With DFT-r2SCAN, we obtain for Ba2Pt3O8 (space group R-3m) a hole mass (in the ab plane) of 2.2 m_e and a hole mass (along c) of 1.0 m_e. Calculations on U2Re2C3 (space group C2/m) with DFT-r2SCAN yield a states at Fermi level with spin-orbit coupling of 0.49 per eV per atom. Calculations on Y6C2AsSe3 (space group C2/m) with DFT-r2SCAN yield an electrons per atom (filled shells, Y 4d) of 1.9, an electrons per atom (filled shells, C 2p) of 3.4, a band centre from the Fermi level (filled shells, C 2p) of -1.98 eV, an electrons per atom (filled shells, As 4s) of 1.5, a band centre from the Fermi level (filled shells, As 4s) of -11.22 eV and an electrons per atom (filled shells, As 4p) of 3.9. With DFT-r2SCAN, we obtain for Y2CoIrAl (space group Imm2) a log moment slope with log volume of 2.56 and a hydrostatic bulk modulus of 107 GPa. Calculations on Li4UF8 (space group Pnma) with r²SCAN+U yield a magnetic moment of 0.15 μB/atom. With r²SCAN+rVV10, we obtain for ordered CdTe0.8Se0.2 (space group P3m1) an electron effective mass of 0.14 m_e. Calculations on Ni3Sb(PO4)4 (space group Pm) with DFT-HSE06 yield a theoretical least direct gap of 0.27 eV. Calculations on In10GaSn4 (space group I4/m) with DFT-r2SCAN yield an electrons per atom (filled shells, In 5s) of 1.3, a band centre from the Fermi level (filled shells, In 5s) of -4.57 eV, an electrons per atom (filled shells, In 5p) of 1.6, a band centre from the Fermi level (filled shells, In 5p) of -3.59 eV, an electrons per atom (filled shells, Ga 4s) of 1.2 and a band centre from the Fermi level (filled shells, Ga 4s) of -6.16 eV. With r²SCAN+rVV10, we obtain for C16H18N2S2 (space group P21/c) a volume of 9.8 Å³/atom. With r²SCAN+U+rVV10, we obtain for Cs2VCl6 (space group I4/mmm) an electron density of states mass of 1.9 m_e, an effective density of conduction states at 300 K of 6.4e+19 per cm³, a distance to the next conduction band of its spin of 0.14 eV, a distance to the conduction bottom of the other spin of 0.82 eV, a hole mass of 5.7 m_e and a hole density of states mass of 3.4 m_e. Calculations on Ba5Si2As (space group I4/mcm) with DFT-r2SCAN yield a shear modulus of 16.9 GPa, a Young's modulus of 42.5 GPa, a Poisson ratio of 0.26, a density of 4.61 g/cm³, a hydrostatic bulk modulus of 28.5 GPa and a universal anisotropy index of 0.26. Calculations on CrAlB (space group Cmcm) with DFT-r2SCAN yield a mean Bader charge (Cr) of 0.16 e, a mean Bader charge (Al) of 0.99 e and a mean Bader charge (B) of -1.16 e. With DFT-r2SCAN, we obtain for BaY2O4 (barium yttrium oxide) (space group Pnma) an electron effective mass of 0.67 m_e. Calculations on Mg4Ir2InGe (space group P-6m2) with DFT-r2SCAN yield an electrons per atom (filled shells, Ge 4s) of 1.6, a band centre from the Fermi level (filled shells, Ge 4s) of -9.03 eV, an electrons per atom (filled shells, Ge 4p) of 3.4 and a band centre from the Fermi level (filled shells, Ge 4p) of -3.48 eV. Calculations on Zr3Co2RhGa3 (space group P-62m) with DFT-r2SCAN yield a magnetic moment of 0.00 μB/atom. Calculations on Y6VBi2 (space group P-62m) with r²SCAN+rVV10 yield a states at Fermi level with spin-orbit coupling of 0.54 per eV per atom.